Computed values

Compound & Space group & Case & Theory & Remark & Result \\
\hline
alpha-Al2O3 & R-3c & Ga on Al's site next to Mg on Al's site, charge +1, spin 1, about C1 symmetry, nucleus: O with 3 Al at 1.83 to 1.92 Å and 1 Mg at 1.96 Å, 4.24 Å from the atom with the most spin & PBEsol on HSE06 geometries & the sign means little, as η is near 1 & quadrupole coupling eQVzz/h of ¹⁷O 1.53 MHz \\
(101) surface of α-cristobalite SiO$_2$ with 4.9 Q³ silanols/nm² & - & band of the bend of OH bonded to Si (one mode per cell) at the reacting site after the step O-HfCl3* + MeOH → O-HfCl2(OMe)* + HCl (earlier: HfCl4 binds at O-H and loses Cl as HCl), in-plane cell area of 1.6 nm² & rev-vdW-DF2 & such values missed their lab check in r2SCAN+rVV10; the product may have lower forms & harmonic wavenumber 1032 cm-1 \\
carbon dangling bond (three silicon neighbors) with added chlorine near the interface between Al$_2$O$_3$ and the (0001) face of 4H-SiC & - & 1.0 Å inside 4H-SiC from interface 2, Al$_2$O$_3$/4H-SiC on the (000-1) C face & HSE06 hybrid DFT & one site in one model & net spin moment (charge state -1) 1 μB; length of the Cl atom's shortest bond, to C (charge state -1) 1.816 Å; intrinsic atomic orbital (IAO) charge of the Cl atom (charge state -1) 0.11 e; largest Hirshfeld spin of one atom, on C (charge state -1) 0.56 μB \\
gas-phase protolysis Sc(MeCp)3 + CH3OH → Sc(CH3O)(MeCp)2 + MeCpH & - & MeCpH: 1-methylcyclopentadiene & ωB97X-D3(BJ) & - & reaction entropy at 298 K and 1 bar 52.2 J/(mol K); zero-point contribution to the reaction enthalpy -4.8 kJ/mol \\
monoclinic ZrO$_2$ & P2$_1$/c, no. 14 & H$_{i}$-Nb$_{Zr}$ complex, lowest-energy structure taken separately for each charge & r2SCAN meta-GGA & not checked against measurements & transition level above valence band (0/-1) 3.57 eV; pressure coefficient of the transition level's height above the valence band (0/-1) 24 meV/GPa; pressure coefficient of the transition level's depth below the conduction band (0/-1) -23 meV/GPa \\
gas-phase proton-transfer reaction Rh(CH$_3$O)$_2$F$_4$ + CH$_3$OH → Rh(CH$_3$O)$_3$F$_3$ + HF & - & - & ωB97X-D3(BJ) & - & Rh-O distance (new bond in the first product) 1.94 Å; Rh-O Mayer bond order (new bond in the first product) 0.76; Hirshfeld charge on the Rh in the first product 0.67 e; H-F distance (new bond in the second product) 0.93 Å; H-F Mayer bond order (new bond in the second product) 0.97 \\
2H-MoS$_2$:Se (P63/mmc, [Se] = 7.7×10²⁰ cm⁻³, 2.08% of S sites) & - & bulk layered material, ordered neutral dopants, lattice constants fixed at pristine r2SCAN+rVV10 values, SOC neglected & TASK on r2SCAN+rVV10 geometries & not checked against measurements & theoretical gap between the doped cell's filled and empty bands (at the sampled k-points) 1.138 eV \\
Pd$_2$Si (palladium silicide) & P-62m, no. 189 & chlorine trapped by the palladium vacancy, lowest inequivalent Pd site, Cl nearest neighbours: 6 Pd, 5 Si, host Si off lattice sites, including creation of the vacancy, Cl from Cl$_2$(g), removed Pd relative to pure Pd & RPBE on rescaled r2SCAN geometries & not checked against measurements & solution energy (without zero-point energy) 2.61 eV; solution energy (with zero-point energy from r2SCAN) 2.62 eV \\
non-crystalline Ru$_{48}$Ta$_{12}$C$_{40}$ & - & liquid-quenched & r2SCAN on PBEsol geometries & some light atoms bonded to each other; a learned potential made the glass & density of states at the Fermi level 0.53 states/(eV atom) \\
amorphous In-Ga-O with In:Ga = 2:1 & - & O atom (bonded to 1 In and 2 Ga; 3.97 Å from the defect) at interstitial H (charge -1; as a hydroxyl; nearest metals In at 2.4 Å, In at 2.5 Å, In at 2.5 Å, In at 2.6 Å and Ga at 3.0 Å) & r2SCAN meta-GGA & such values missed their lab check; a learned potential made the glass; metals trap two of the electrons, and in HSE06 such forms are almost never as stable as charge +1; includes a lasting rearrangement of the glass & quadrupole coupling C_Q of ¹⁷O 3.93 MHz; field-gradient asymmetry η 0.47 \\
(CH3)2NNH2* dissociation into N(CH3)2* and NH2* on Ru(0001) with 9.8 preadsorbed CO per nm² & - & in-plane cell area 1.02 nm² & optB88-vdW//rev-vdW-DF2 & the same calculation in rev-vdW-DF2 missed its lab check on clean surfaces' barriers; the layer rearranges into a higher form than its reference, and a lower one may exist & activation barrier from the adsorbed reactant 0.98 eV; energy of the transition state less that on the clean surface, both relative to the gas 1.06 eV \\
monoclinic HfO$_2$ & - & Li$_{i}$-La$_{Hf}$ complex, charge +1, spin 1/2, about C1 symmetry, nucleus: La with 7 O at 2.23 to 2.47 Å, part of the defect, 4.44 Å from the atom with the most spin & DD-PBE0 on HSE06 geometries & the isotropic part lacks core polarization & isotropic ¹³⁹La hyperfine coupling a 63.9 MHz; axial ¹³⁹La hyperfine coupling b (A∥ = a + 2b) 21.0 MHz \\
Cl_i defect in amorphous In-Zn oxide, cation ratio In:Zn = 2:1 & - & E$_F$ − E$_{CBM}$ = 0, Δμ = 0 with respect to ½Cl$_2$ & HSE06 hybrid DFT & a learned potential made the glass; not checked against measurements & standard deviation over sites of the formation energy (charge -1) 0.26 eV \\
HfSiO$_4$ & I4$_1$/amd, no. 141 & Fe$_{Hf}$, charge 0, spin 3, about C1 symmetry, nucleus: Si with 4 O at 1.59 to 1.67 Å, 3.28 Å from the atom with the most spin & r2SCAN on HSE06 geometries & the ground state is unsure; the isotropic part lacks core polarization & isotropic ²⁹Si hyperfine coupling a 4.40 MHz; axial ²⁹Si hyperfine coupling b (A∥ = a + 2b) -0.32 MHz \\
V_O in a-In-Hf-O (In:Hf = 5:1) & - & E$_F$ − E$_{CBM}$ = 0, Δμ = 0 with respect to ½O$_2$ & DD-PBE0 & a learned potential made the glass; not checked against measurements; some of its traps are shallow in r2SCAN, and may ionise in a larger cell & standard deviation over sites of the formation energy (charge 0) 0.48 eV \\
the reactant complex of the gas-phase abstraction Al(CH3)2Cl + F → Al(CH2)(CH3)Cl + HF & - & doublet & PBE0-D3(BJ)//ωB97X-D3(BJ) & not checked against measurements & enthalpy at 298 K relative to the separated reactants -337.5 kJ/mol \\